{"formula": "TiSi3C4", "sg": "P3m1", "case": "Ta substituting for Ti (site 2 of 2), 25% Ta", "xc": "DFT-r2SCAN", "remark": "doubtful", "net spin moment of the cell [μB]": 0.469, "largest spin moment on one atom [μB]": 0.094}
{"formula": "tellurium trioxide (TeO3)", "case": "Cl_{O} defect in a sheet, 1 in 24", "xc": "r²SCAN+D3(BJ)", "remark": "doubtful", "net spin moment of the cell [μB]": 0.500, "largest spin moment on one atom [μB]": 0.067}
{"formula": "Mo3WS6Te2", "sg": "P-6m2, no. 187", "case": "Fe_{Mo} defect (next to 6 S), 1 in 9", "xc": "DFT (LDA)", "remark": "doubtful: the moment doesn't fit the electron count, so bands are partly filled on this k-mesh", "net spin moment of the cell [μB]": 2.204, "largest spin moment on one atom [μB]": 1.984}
{"formula": "Bi2Se3O10", "sg": "C2/c, no. 15", "case": "Al_{Se} defect (3-fold site), 1 in 6", "xc": "DFT-r2SCAN", "net spin moment of the cell [μB]": 1, "largest spin moment on one atom [μB]": 0.258}
{"formula": "CrCoCu2O4", "sg": "C2/m, no. 12", "case": "N_{O} defect (next to 3 Co and 1 Cu), 1 in 16", "xc": "DFT-PBEsol", "remark": "doubtful", "net spin moment of the cell [μB]": 0.048, "largest spin moment on one atom [μB]": 2.333}
{"formula": "Zn2CdTe3", "sg": "Cmc21, no. 36", "case": "Bi_{Te} defect (next to 1 Cd and 3 Zn), 1 in 18", "xc": "DFT-PBEsol", "remark": "doubtful", "net spin moment of the cell [μB]": 0.445, "largest spin moment on one atom [μB]": 0.072}
{"formula": "Fr2LiYAt6", "sg": "I4/mmm", "case": "Te substituting for At, 1 in 18", "xc": "BEEF-vdW", "net spin moment of the cell [μB]": 1, "largest spin moment on one atom [μB]": 0.366}
{"formula": "langasite-type Ca3Al3Si2NbO14", "case": "Pb_{Al} defect, 1 in 6", "xc": "DFT-r2SCAN", "net spin moment of the cell [μB]": 1, "largest spin moment on one atom [μB]": 0.182}
{"formula": "geikielite (magnesium metatitanate)", "sg": "R-3, no. 148", "case": "Pd_{Mg} defect, 1 in 8", "xc": "r²SCAN+D3(BJ)", "net spin moment of the cell [μB]": 2, "largest spin moment on one atom [μB]": 1.278}
{"formula": "SnPbS2", "sg": "P21/c, no. 14", "case": "Al_{Pb} defect, 1 in 8", "xc": "DFT (LDA)", "remark": "doubtful", "net spin moment of the cell [μB]": 0.231, "largest spin moment on one atom [μB]": 0.048}
{"formula": "V3BaO8", "sg": "P21/m, no. 11", "case": "Cl_{O} defect (site 6 of 6), 6.25% Cl", "xc": "r²SCAN+D3(BJ)-ATM", "net spin moment of the cell [μB]": 3, "largest spin moment on one atom [μB]": 0.762}
{"formula": "In2Ga2SSe3", "sg": "P1", "case": "As substituting for S (site 2 of 2), 1 in 4", "xc": "r²SCAN+rVV10", "remark": "doubtful: the moment doesn't fit the electron count, so bands are partly filled on this k-mesh", "net spin moment of the cell [μB]": 0.777, "largest spin moment on one atom [μB]": 0.146}
{"formula": "HgCdOSe", "sg": "Pca21, no. 29", "case": "Cu_{Hg} defect, 1 in 8", "xc": "DFT-HSE06", "net spin moment of the cell [μB]": 1, "largest spin moment on one atom [μB]": 0.519}
{"formula": "TiKPSe5", "sg": "P-1, no. 2", "case": "P_{Se}⁰ defect (site 4 of 4), 32-atom cell", "xc": "WC", "net spin moment of the cell [μB]": 1, "largest spin moment on one atom [μB]": 0.520}
{"formula": "SiO2", "sg": "P212121", "case": "Be substituting for Si (site 2 of 2), 6.25% Be", "xc": "DFT-PBEsol", "net spin moment of the cell [μB]": 2, "largest spin moment on one atom [μB]": 0.360}
{"formula": "monoclinic aluminium niobate", "sg": "C2/m, no. 12", "case": "Fe_{Al} defect, 25% Fe", "xc": "DFT-r2SCAN", "net spin moment of the cell [μB]": 5, "largest spin moment on one atom [μB]": 3.998}
{"formula": "NiC2N2S2", "sg": "C2/m", "case": "neutral N-on-S antisite, 42-atom cell", "xc": "DFT (LDA)", "remark": "doubtful: the moment doesn't fit the electron count, so bands are partly filled on this k-mesh", "net spin moment of the cell [μB]": 10.55, "largest spin moment on one atom [μB]": 1.239}
{"formula": "IrRb2CsO4", "sg": "I-4m2, no. 119", "case": "F_{O} defect, 1 in 16", "xc": "DFT-PBEsol", "net spin moment of the cell [μB]": 7, "largest spin moment on one atom [μB]": 0.764}
{"formula": "H4CdCN2OCl2", "sg": "P-1, no. 2", "case": "P_{O} defect, 1 in 4", "xc": "DFT (LDA)", "net spin moment of the cell [μB]": 1, "largest spin moment on one atom [μB]": 0.826}
{"formula": "Rb2Cd2SSe2", "sg": "C2/m", "case": "neutral Cd vacancy, 28-atom cell", "xc": "r²SCAN+rVV10", "net spin moment of the cell [μB]": 1.951, "largest spin moment on one atom [μB]": 0.408}
{"formula": "modified spinel magnesium orthosilicate", "case": "B_{Si} defect, 1 in 4", "xc": "DFT-PBEsol", "net spin moment of the cell [μB]": 1, "largest spin moment on one atom [μB]": 0.288}
{"formula": "barium orthovanadate (Ba3V2O8)", "sg": "R-3m, no. 166", "case": "P_{O} defect (5-fold site), 12.5% P", "xc": "DFT-r2SCAN", "net spin moment of the cell [μB]": 1, "largest spin moment on one atom [μB]": 0.430}
{"formula": "ZnMgSe2", "sg": "Cm, no. 8", "case": "Al_{Zn} defect (site 1 of 2), under +0.8% of biaxial strain in the (10-10) plane ({211} on the underlying cubic axes), 1 in 8", "xc": "DFT-PBEsol", "remark": "doubtful", "net spin moment of the cell [μB]": 0.209, "largest spin moment on one atom [μB]": 0.017}
{"formula": "24R-silicon carbide", "case": "Cl_{C} defect (site 3 of 8), 3.12% Cl", "xc": "DFT-r2SCAN", "remark": "doubtful", "net spin moment of the cell [μB]": 0.385, "largest spin moment on one atom [μB]": 0.026}
{"formula": "NiUBa2O6", "sg": "Fm-3m, no. 225", "case": "Cl_{O} defect, 1 in 18", "xc": "DFT-r2SCAN", "net spin moment of the cell [μB]": 6.998, "largest spin moment on one atom [μB]": 1.619}
{"formula": "ZnHg3CdS5", "sg": "Cm, no. 8", "case": "Hg_{S}⁰ defect (site 1 of 5), 30-atom cell", "xc": "WC", "remark": "doubtful", "net spin moment of the cell [μB]": 0.002}
{"formula": "PtRb3H5", "sg": "P4/mbm, no. 127", "case": "Va_{Rb}⁰ defect (8-fold site), 36-atom cell", "xc": "DFT-r2SCAN", "net spin moment of the cell [μB]": 1, "largest spin moment on one atom [μB]": 0.267}
{"formula": "VKCl6", "sg": "F-43m, no. 216", "case": "Mo_{V} defect, 1 in 4", "xc": "r²SCAN+rVV10", "net spin moment of the cell [μB]": 1, "largest spin moment on one atom [μB]": 0.566}
{"formula": "Np2Se5", "sg": "P42/nmc, no. 137", "case": "Va_{Se}⁰ defect (4-fold site), 28-atom cell", "xc": "TM", "remark": "doubtful", "net spin moment of the cell [μB]": 28}
{"formula": "tetragonal barium tungstate", "case": "Cs_{Ba} defect, 1 in 4", "xc": "RS-DDH", "net spin moment of the cell [μB]": 1, "largest spin moment on one atom [μB]": 0.326}
{"formula": "delafossite CuGaO2", "sg": "R-3m", "case": "Nb substituting for Ga, 25% Nb", "xc": "MS1", "remark": "doubtful: the moment doesn't fit the electron count, so bands are partly filled on this k-mesh", "net spin moment of the cell [μB]": 1.849, "largest spin moment on one atom [μB]": 1.242}
{"formula": "SnNiCu2O4", "sg": "P2/m, no. 10", "case": "Va_{Ni}⁰ defect, 32-atom cell", "xc": "DFT-PBEsol", "net spin moment of the cell [μB]": 4, "largest spin moment on one atom [μB]": 1.466}